According to ωB97M-V/SMD//B3LYP-D4, aqueous Si-Ge scission with HF as the etching species (SiH₂(GeH₃)-GeH₃ cluster for SiGe) (no further explicit waters, etchant at 1 mol/L, direct path with no adduct) (remark: this method missed its lab check) has an electronic energy of the entrance-channel complex relative to the separated-reactant asymptote of -8.2 kJ/mol, an electronic energy of the transition state with respect to the isolated reactants, Si-F bond forming while Si-Ge breaks with a single H transfer of 162.5 kJ/mol and a ΔE_elec of the product complex vs. separated reactants of -95.5 kJ/mol. According to ωB97M-V//ωB97X-D3(BJ), the reactant complex of the gas-phase abstraction Ni(EtCp)2 + CH3 → Ni(cyclo[C(CHCH3)CHCHCHCH])(EtCp) + CH4 (multiplicity = 2) (remark: not checked against measurements) has an enthalpy minus the summed enthalpies of the isolated reactants, all at 298 K of -11.7 kJ/mol.